DFT results

When MoNBr2* dissociation to MoBr2* and N* on β-Mo2N(001) (Mo/N termination) is calculated with RPBE//rev-vdW-DF2 (remark: a lower path, on which other bonds change too, may exist; a much lower path may exist), the barrier height from the adsorbed reactant to the transition state is 1.57 eV.

When the decomposition of surface-bound HCOOH to surface-bound COOH and H on Rh(211) with 5.6 coadsorbed Cl atoms per nm² (A = 1.07 nm²) is calculated with rev-vdW-DF2 (remark: this method missed its lab check on clean surfaces' barriers; the barrier may be too high, as the path starts above the reactants' lowest state), the barrier height from the adsorbed reactant to the transition state is 0.60 eV and the transition-state destabilisation relative to the clean surface, both energies referenced to the gas (positive = less stable) is 0.87 eV.

When the surface reaction SiH3CH3* → SiH2CH3* + H* over NiSi(111) (Ni/Si termination) at an iPr-dad coverage of 0.6 per nm² (1.54 nm² cell, iPr-dad: 1,4-diisopropyl-1,4-diazabutadiene) is calculated with RPBE//rev-vdW-DF2 (remark: an adsorbed state may be short-lived; the saddle is mainly another motion than the bond's breaking; the reactant is unbound in this method, so this means little), the barrier height from the adsorbed reactant to the transition state is 0.35 eV.

We ran r2SCAN+rVV10//rev-vdW-DF2 on the reaction Al(CH3)2Cl* → Al(CH3)2* + Cl* on Al-terminated θ-CuAl2(001) precovered with 2.2 hfac per nm² (1.83 nm² cell, hfac: hexafluoroacetylacetonate) (remark: the same calculation in rev-vdW-DF2 missed its lab check on clean surfaces' barriers; the layer rearranges into a lower form than its reference; the layer has a lower arrangement that the search missed; the surface itself rearranges; counts from the reactant's rearranged layer; the top may be too high, as its layer is in a higher form than the reactant's; the search may have missed a lower arrangement of the layer) and found that its barrier height from the adsorbed reactant to the transition state is 0.51 eV.

When the reaction Sc(cyclo[C(CH2)CHCHCHCH])(MeCp)2* → Sc(MeCp)2* + cyclo[C(CH2)CHCHCHCH]* on Sc/Si-terminated ScSi(010) (axes c < a < b) is calculated with r2SCAN+rVV10//rev-vdW-DF2 (remark: the same calculation in rev-vdW-DF2 missed its lab check; an adsorbate's ring lies on the surface, and has nearly left its metal), the barrier height from the adsorbed reactant to the transition state is 0.58 eV.

We ran RPBE//rev-vdW-DF2 on the reaction Mo(N(CH3)2)2* → Mo(N(CH3)2)* + N(CH3)2* on Mo/Si-terminated tetragonal MoSi2(110) and found that its barrier height from the adsorbed reactant to the transition state is 1.50 eV.

When the surface reaction CH(ad) → C(ad) + H(ad) on Ir(111) with coadsorbed nitrogen at 3.9 atoms/nm² (A = 1.03 nm²) is calculated with RPBE//rev-vdW-DF2, the barrier height from the adsorbed reactant to the transition state is 1.33 eV, the Ea,rev (from separately adsorbed products) is 0.53 eV and the transition-state destabilisation relative to the clean surface, both energies referenced to the gas (positive = less stable) is 0.58 eV.

When the elementary step Al(CH3)2Cl* + * → Al(CH3)Cl* + CH3* on Al-terminated Ni2Al3(10-11) is calculated with r2SCAN+rVV10//rev-vdW-DF2 (remark: the same calculation in rev-vdW-DF2 missed its lab check), the barrier height from the adsorbed reactant to the transition state is 0.25 eV and the energy of the activated complex relative to the reactant in the gas phase is -1.59 eV.

We ran rev-vdW-DF2 on Ti(CH3)Cl(ads) → TiCl(ads) + CH3(ads) on mixed-terminated (Si/Ti) Ti5Si3(0001) (remark: this method missed its lab check; the program warned about an electronic state) and found that its barrier height from the adsorbed reactant to the transition state is 0.60 eV.

We ran RPBE//rev-vdW-DF2 on the CCHCHCHC* → CHCHC* + CHC* step on Al-terminated D0₂₃ ZrAl3(110) and found that its barrier height from the adsorbed reactant to the transition state is 1.39 eV.

When the reaction AlH(iPr-amd)* → Al(iPr-amd)* + H* on Co(0001) (iPr-amd: N,N'-diisopropylacetamidinate) is calculated with r2SCAN+rVV10//rev-vdW-DF2 (remark: the same calculation in rev-vdW-DF2 missed its lab check; its magnetic state may differ from rev-vdW-DF2's), the barrier height from the adsorbed reactant to the transition state is 0.45 eV.

When the elementary step CH2C(CH2)NH2* → CH2C(CH2)NH* + H* on the Al/Cu-terminated η2-CuAl(001) surface, with cell axes ordered b < c < a is calculated with r2SCAN+rVV10//rev-vdW-DF2 (remark: the same calculation in rev-vdW-DF2 missed its lab check), the barrier height from the adsorbed reactant to the transition state is 1.14 eV.

We ran r2SCAN+rVV10//rev-vdW-DF2 on the reaction SiHCl3* → SiCl3* + H* on Co/Si-terminated CoSi(100) precovered with 1.9 (Cp) per nm² (1.56 nm² cell) (remark: the same calculation in rev-vdW-DF2 missed its lab check on clean surfaces' barriers; the slab's lower magnetic state isn't used) and found that its barrier height from the adsorbed reactant to the transition state is 0.55 eV.

When the reaction Co(iPr-dad)2* → Co(CH3CH(CH3)NCHCNCH(CH3)CH3)(iPr-dad)* + H* on Si-terminated CoSi2(111) precovered with 16.1 Si per nm² (1.49 nm² cell, iPr-dad: 1,4-diisopropyl-1,4-diazabutadiene) is calculated with r2SCAN+rVV10//rev-vdW-DF2 (remark: the same calculation in rev-vdW-DF2 missed its lab check on clean surfaces' barriers; the barrier may be too high, as the path starts above the reactants' lowest state), the barrier height from the adsorbed reactant to the transition state is 1.29 eV and the energy of the activated complex relative to the reactant in the gas phase is -0.37 eV.

When the reaction NiCp(NO)* → Ni(cyclo[CCHCHCHCH])(NO)* + H* on Ni-terminated δ-Ni2Si(100) (axes b < a < c) precovered with 5.7 CH3 per nm² (A = 1.05 nm²) is calculated with optB88-vdW//rev-vdW-DF2 (remark: the same calculation in rev-vdW-DF2 missed its lab check on clean surfaces' barriers; the layer rearranges into a higher form than its reference, and a lower one may exist), the barrier height from the adsorbed reactant to the transition state is 1.48 eV and the energy of the activated complex relative to the reactant in the gas phase is -0.25 eV.

When the reaction Mo((CH3)3CN)2(N(CH3)2)2* → Mo(CH3C(CH2)(CH3)N)((CH3)3CN)(N(CH3)2)2* + H* on Mo(110) precovered with 5.7 CH3 per nm² (1.75 nm² cell) is calculated with r2SCAN+rVV10//rev-vdW-DF2 (remark: the same calculation in rev-vdW-DF2 missed its lab check on clean surfaces' barriers; getting through the layer probably has a higher barrier), the barrier height from the adsorbed reactant to the transition state is 0.66 eV and the energy of the activated complex relative to the reactant in the gas phase is -0.33 eV.

When the reaction Ru(C2H5)Cp(CO)2* → RuCp(CO)2* + C2H5* on Ru(0001) precovered with 5.0 O per nm² (A = 1.59 nm²) is calculated with rev-vdW-DF2 (remark: this method missed its lab check on clean surfaces' barriers; the barrier may be too high, as the path starts above the reactants' lowest state), the barrier height from the adsorbed reactant to the transition state is 0.77 eV.

When the SiCl3–Cl bond-breaking step SiCl4* → SiCl3* + Cl* on Si-terminated t-WSi2(112) with 4.0 N(CH3)2 nm⁻² preadsorbed (A = 1.24 nm²) is calculated with RPBE//rev-vdW-DF2 (remark: the barrier may be too low, as DFT didn't follow the whole path; the reactant is unbound in this method, so this means little), the barrier height from the adsorbed reactant to the transition state is 1.00 eV.

We ran rev-vdW-DF2 on the surface reaction HfF(ads) → Hf(ads) + F(ads) on Hf/N-terminated HfN(100) (remark: this method missed its lab check) and found that its barrier height from the adsorbed reactant to the transition state is 1.24 eV.

We ran optB88-vdW//rev-vdW-DF2 on the dissociation of adsorbed CHCHC to adsorbed CHC and CH on Si-terminated HfSi(210) (lattice constants b < c < a) (remark: the same calculation in rev-vdW-DF2 missed its lab check) and found that its barrier height from the adsorbed reactant to the transition state is 1.66 eV.

We ran optB88-vdW//rev-vdW-DF2 on the reaction Ni(EtCp)2* → Ni(EtCp)* + (EtCp)* on Al-terminated NiAl(100) (remark: the same calculation in rev-vdW-DF2 missed its lab check; DFT didn't follow the whole path) and found that its barrier height from the adsorbed reactant to the transition state is 0.33 eV and its energy of the activated complex relative to the reactant in the gas phase is -2.07 eV.

When the reaction CO2* → CO* + O* on Al-terminated RuAl(100) precovered with 11.2 CO per nm² (A = 1.07 nm²) is calculated with optB88-vdW//rev-vdW-DF2 (remark: the same calculation in rev-vdW-DF2 missed its lab check on clean surfaces' barriers; an adsorbed state may be short-lived; the layer rearranges into a higher form than its reference, and a lower one may exist), the barrier height from the adsorbed reactant to the transition state is 1.04 eV.

When the dissociation of adsorbed AlI3 into adsorbed AlI2 and I on CH2CHCH2-precovered Al/Ir-terminated IrAl(110) (2.9 CH2CHCH2/nm²) (A = 1.02 nm²) is calculated with rev-vdW-DF2 (remark: this method missed its lab check on clean surfaces' barriers; the saddle has no imaginary mode on a rigid slab), the barrier height from the adsorbed reactant to the transition state is 0.27 eV, the energy of the activated complex relative to the reactant in the gas phase is -2.30 eV and the transition-state destabilisation relative to the clean surface, both energies referenced to the gas (positive = less stable) is 0.93 eV.

When the reaction PtO(MeCp)* → Pt(MeCp)* + O* on Pt(111) is calculated with RPBE//rev-vdW-DF2 (remark: an adsorbate's ring lies on the surface, and has nearly left its metal), the barrier height from the adsorbed reactant to the transition state is 0.12 eV.

We ran optB88-vdW//rev-vdW-DF2 on the reaction Rh(acac)3* → Rh(acac)2* + acac* on Al/Rh-terminated RhAl(110) (acac: acetylacetonate) (remark: the same calculation in rev-vdW-DF2 missed its lab check; the barrier may be far too high, as the path may not begin at the reactant's lowest pose; DFT didn't follow the whole path) and found that its barrier height from the adsorbed reactant to the transition state is 0.96 eV.

We ran r2SCAN+rVV10//rev-vdW-DF2 on the reaction Ti(N(CH3)2)2Cl2* → Ti(N(CH3)2)Cl2* + N(CH3)2* on Al-terminated Al3Ti(110) precovered with 2.9 N(CH3)2 per nm² (A = 1.4 nm²) (remark: the same calculation in rev-vdW-DF2 missed its lab check on clean surfaces' barriers; the layer rearranges into a higher form than its reference, and a lower one may exist; may include the slab's own magnetism) and found that its barrier height from the adsorbed reactant to the transition state is 1.03 eV.

We ran RPBE//rev-vdW-DF2 on the reaction Si2Cl6* → SiCl2SiCl3* + Cl* on Si-terminated IrSi(011) (axes b < a < c) precovered with 7.6 Cl per nm² (1.57 nm² cell) (remark: the layer rearranges into a higher form than its reference, and a lower one may exist; the reactant is unbound in this method, so this means little) and found that its barrier height from the adsorbed reactant to the transition state is 4.56 eV.

When the reaction NiCp(NO)* → Ni(cyclo[CCHCHCHCH])(NO)* + H* on Si-terminated NiSi2(111) precovered with 7.8 H per nm² (A = 1.15 nm²) is calculated with optB88-vdW//rev-vdW-DF2 (remark: the same calculation in rev-vdW-DF2 missed its lab check on clean surfaces' barriers; the layer rearranges into a higher form than its reference, and a lower one may exist; the surface itself rearranges), the barrier height from the adsorbed reactant to the transition state is 1.56 eV.

We ran r2SCAN+rVV10//rev-vdW-DF2 on NbF5* → NbF4* + F* on the Si-terminated NbSi2(10-12) surface with 3.3 N(CH3)2/nm² preadsorbed (A = 1.53 nm²) (remark: the same calculation in rev-vdW-DF2 missed its lab check on clean surfaces' barriers; the surface itself rearranges; an adsorbed state may be short-lived; the search may have missed a lower arrangement of the layer; the top lies below the separated reactants or products) and found that its barrier height from the adsorbed reactant to the transition state is -0.02 eV.

We ran rev-vdW-DF2 on the reaction Ti(N(CH3)2)3Cp(NH)* → Ti(HN(CH3)2)(N(CH3)2)2CpN* on N/Ti-terminated TiN(100) (remark: this method missed its lab check; only an estimate, as no saddle converged; further bonds break past the saddle) and found that its barrier height from the adsorbed reactant to the transition state is 1.07 eV.

We ran optB88-vdW//rev-vdW-DF2 on the reaction CH3* → CH2* + H* on Si-terminated TaSi2(10-12) precovered with 7.9 CH3 per nm² (A = 1.53 nm²) (remark: the same calculation in rev-vdW-DF2 missed its lab check on clean surfaces' barriers; the surface itself rearranges; the layer rearranges into a higher form than its reference, and a lower one may exist; the layer has a lower arrangement that the search missed) and found that its barrier height from the adsorbed reactant to the transition state is 0.59 eV.

When the decomposition of SiH2Cl2* to SiHCl2* + H* over silicon-terminated Mo3Si(110) with preadsorbed oxygen (17.0 atoms/nm²) (A = 1.35 nm²) is calculated with optB88-vdW//rev-vdW-DF2 (remark: the same calculation in rev-vdW-DF2 missed its lab check on clean surfaces' barriers; the surface itself rearranges; the layer rearranges into a lower form than its reference; it may split as it lands; the layer has a lower arrangement that the search missed; the barrier may be too high, as the path starts above the reactants' lowest state; counts from the reactant's rearranged layer; the top may be too high, as its layer is in a higher form than the reactant's; the search may have missed a lower arrangement of the layer; may include a further rebuilding of the surface), the barrier height from the adsorbed reactant to the transition state is 6.45 eV.